Simulation summary

| Compound | Symmetry | Case | Method | Remark | Result | experiment |
|---|---|---|---|---|---|---|
| Ir3B2 | Fdd2 | - | PBEsol | - | N(E) within ~0.4 eV of E_F 0.580 states/eV per atom | - |
| Rb2AcOsO6 | Fm-3m, No. 225 | point defect Cl_O, 4.17% Cl doping | HSE06 | - | N(E) within ~0.4 eV of E_F 0.404 states/eV per atom | - |
| YNi3Si2 | P6/mmm | - | PBEsol+U | - | N(E) within ~0.4 eV of E_F 0.658 states/eV per atom | - |
| YVO3 | Pnma | Pb substituting for Y, 1 in 8 | BEEF-vdW | - | N(E) within ~0.4 eV of E_F 0.473 states/eV per atom; DOS spin polarization near E_F 99.54 %; total spin magnetic moment of the cell 15 μB; largest single-site spin moment (m_max) 1.739 μB | - |
| YCo4Sn2Ge4 | I-42m, No. 121 | - | PBEsol | - | N(E) within ~0.4 eV of E_F 0.518 states/eV per atom; Hill-averaged shear modulus G_H 68.30 GPa; E_Hill 175.6 GPa; elastic constant C11 254.6 GPa; elastic constant C12 59.23 GPa; elastic constant C13 89.44 GPa | - |
| kotulskite (palladium monotelluride) | P63/mmc, No. 194 | point defect Cl_Te, 1 in every 24 substituted | r2SCAN | doubtful | N(E) within ~0.4 eV of E_F 0.434 states/eV per atom | - |
| Ir2Pt | Cmcm | Zn substituting for Pt, 1 in 12 | PBEsol | - | N(E) within ~0.4 eV of E_F 1.108 states/eV per atom | - |
| triiron aluminide (Fe3Al) | Fm-3m, No. 225 | - | HSE06 | - | N(E) within ~0.4 eV of E_F 0.482 states/eV per atom; DOS spin polarization near E_F -52.86 %; largest single-site spin moment (m_max) 3.150 μB | ordered moment = 1.46 μB (D03, for Fe, 298 K, A site, neutron diffraction) |
| YbZn2As2 | P-3m1, No. 164 | point defect V_Yb^{×}, cell size N_atoms = 30 | rSCAN | doubtful | N(E) within ~0.4 eV of E_F 0.239 states/eV per atom | - |
| Sr2Ni4SnSb3 | P-4m2, No. 115 | point defect Sn_Ni^{×} (site 1 of 3), cell size N_atoms = 30 | r2SCAN-L | - | N(E) within ~0.4 eV of E_F 0.524 states/eV per atom | - |
| Sr2Mg5In3 | P-4m2, No. 115 | - | LDA | - | N(E) within ~0.4 eV of E_F 0.473 states/eV per atom | - |
| Hf3TiC2N2 | C2/m, No. 12 | point defect N_i^{×}, cell size N_atoms = 48 | r2SCAN+SOC | - | N(E) within ~0.4 eV of E_F 0.275 states/eV per atom | - |
| TaWMoP3 | P-6m2, No. 187 | - | HSE06 | - | N(E) within ~0.4 eV of E_F 0.352 states/eV per atom | - |
| Ti2WRu | P4/mmm, No. 123 | point defect Pd_Ru, 25% Pd doping | r2SCAN-L | - | N(E) within ~0.4 eV of E_F 0.814 states/eV per atom | - |
| ScBiFe2O6 | R3 | - | PBEsol | - | N(E) within ~0.4 eV of E_F 0.479 states/eV per atom; DOS spin polarization near E_F -92.37 %; largest single-site spin moment (m_max) 3.338 μB | - |
| Hg4Ag5 | I4/mmm, No. 139 | - | PBEsol | - | N(E) within ~0.4 eV of E_F 0.273 states/eV per atom | - |